DFT results

At the r2SCAN molecular dynamics level, one impact of a neutral 25 eV Ar atom on α-quartz SiO2(0001) with 9.7 geminal silanols per nm² after 6.3 OH per nm² were exchanged for Cl (normally incident, aimed 1.52 Å from Cl at height 0.7 Å and 1.33 Å from O at depth 2.2 Å, substrate temperature 0 K, depths relative to the highest substrate atom, negative above it) (remark: one trajectory, not a mean) shows a distance between the projectile and the closest atom at time 1.2 fs of 3.68 angstrom, a distance between the projectile and the closest atom at time 7.1 fs of 3.10 angstrom, a distance between the projectile and the closest atom at time 13 fs of 2.56 angstrom, a distance between the projectile and the closest atom at time 19 fs of 2.13 angstrom, a distance between the projectile and the closest atom at time 25.2 fs of 1.94 angstrom and a distance between the projectile and the closest atom at time 32.1 fs of 2.19 angstrom.
At the r2SCAN molecular dynamics level, one impact of a neutral 50 eV Kr atom on fluorinated monoclinic HfO2(-111) surface with 18.3 F atoms per nm² (normal incidence, aimed 0.1 Å from the highest Hf atom, on a line passing 0.54 Å from an F 1.8 Å above the top and 0.10 Å from an Hf at the top, slab at 0 K, depths below the host's highest atom, negative above it) (remark: one trajectory, not a mean) shows a distance between the projectile and the closest atom at time 43.8 fs of 1.83 angstrom, a distance between the projectile and the closest atom at time 55 fs of 2.15 angstrom, a distance between the projectile and the closest atom at time 102.1 fs of 2.50 angstrom, a distance between the projectile and the closest atom at time 125.1 fs of 2.55 angstrom, a distance between the projectile and the closest atom at time 144.7 fs of 3.02 angstrom and a distance between the projectile and the closest atom at time 186 fs of 3.51 angstrom.
According to r2SCAN molecular dynamics, one impact of a neutral 25 eV Ar atom on GaN(0001) with an Cl to top-Ga ratio of 3:4 (normally incident, aimed 1.42 Å from Cl at height 1.8 Å and 0.16 Å from Ga at depth 0.1 Å, substrate temperature 0 K, depths relative to the highest substrate atom, negative above it) (remark: one trajectory, not a mean) has a distance between the projectile and the closest atom at time 42.8 fs of 1.84 angstrom, a distance between the projectile and the closest atom at time 49.3 fs of 1.80 angstrom, a distance between the projectile and the closest atom at time 81.9 fs of 2.43 angstrom, a distance between the projectile and the closest atom at time 118.4 fs of 3.03 angstrom, a distance between the projectile and the closest atom at time 152.1 fs of 3.13 angstrom and a distance between the projectile and the closest atom at time 185.8 fs of 3.71 angstrom.
At the r2SCAN molecular dynamics level, one impact of a neutral 35 eV Ar atom on bare Mo(110) slab (launched straight down at a 0 K slab, toward a spot 0.1 Å from the highest Mo atom, on a line 0.10 Å from a top Mo and 1.47 Å from another Mo 2.1 Å below the top, depths counted down from the highest host atom, negative values lying above it) (remark: one trajectory, not a mean) shows a distance between the projectile and the closest atom at time 34.5 fs of 2.32 angstrom, a distance between the projectile and the closest atom at time 44.6 fs of 3.39 angstrom, a distance between the projectile and the closest atom at time 54.7 fs of 3.82 angstrom and a distance between the projectile and the closest atom at time 64.8 fs of 4.30 angstrom.
At the r2SCAN molecular dynamics level, one impact of a neutral 25 eV F atom on Br-terminated Si(100)-(2×1) (one Br per dimer atom) (normal-incidence trajectory, lateral offset 0.93 Å from Br (2.1 Å above top) and 0.70 Å from Si (at top), T = 0 K, depths from the top host atom (positive into the slab)) (remark: one trajectory, not a mean) shows a distance between the projectile and the closest atom at time 26.1 fs of 2.22 angstrom, a distance between the projectile and the closest atom at time 30.4 fs of 2.57 angstrom, a distance between the projectile and the closest atom at time 44.7 fs of 1.12 angstrom, a distance between the projectile and the closest atom at time 68.4 fs of 2.15 angstrom, a distance between the projectile and the closest atom at time 160 fs of 1.71 angstrom and a distance between the projectile and the closest atom at time 363.5 fs of 1.65 angstrom.
At the r2SCAN molecular dynamics level, one impact of a neutral 25 eV F atom on single-layer MoS2 nanosheet (target at 0 K, bombarded at normal incidence, line of incidence 1.44 and 1.89 Å from two S atoms in the top surface plane, depth zero at the highest host atom, negative on the vacuum side) (remark: one trajectory, not a mean) shows a distance between the projectile and the closest atom at time 0.6 fs of 3.24 angstrom, a distance between the projectile and the closest atom at time 4.5 fs of 2.69 angstrom, a distance between the projectile and the closest atom at time 8.4 fs of 2.18 angstrom, a distance between the projectile and the closest atom at time 12.3 fs of 1.74 angstrom, a distance between the projectile and the closest atom at time 16.3 fs of 1.45 angstrom and a distance between the projectile and the closest atom at time 20.8 fs of 1.49 angstrom.
At the r2SCAN molecular dynamics level, one impact of a neutral 25 eV Br atom on β-phase Si3N4(0001), clean and reconstructed (normal impact, 0.1 Å off the highest Si site, straight-line path 0.10 Å from an Si 0.6 Å beneath the top and 1.66 Å from an N at the top, slab temperature 0 K, depth zero at the host's top atom, positive beneath and negative above it) (remark: one trajectory, not a mean) shows a distance between the projectile and the closest atom at time 1.2 fs of 3.70 angstrom, a distance between the projectile and the closest atom at time 9.2 fs of 3.15 angstrom, a distance between the projectile and the closest atom at time 17.2 fs of 2.64 angstrom, a distance between the projectile and the closest atom at time 25.3 fs of 1.99 angstrom, a distance between the projectile and the closest atom at time 32.4 fs of 1.61 angstrom and a distance between the projectile and the closest atom at time 36.4 fs of 1.69 angstrom.
At the r2SCAN molecular dynamics level, one impact of a neutral 15 eV Ar atom on freestanding monolayer h-BN (polar angle 0°, aim 0.1 Å from highest B, trajectory clearing a top B by 0.10 Å and a top N by 1.38 Å, T_slab = 0 K, depth origin at the host's highest atom, positive downward) (remark: one trajectory, not a mean) shows a distance between the projectile and the closest atom at time 91.5 fs of 3.45 angstrom and a distance between the projectile and the closest atom at time 121.1 fs of 3.62 angstrom.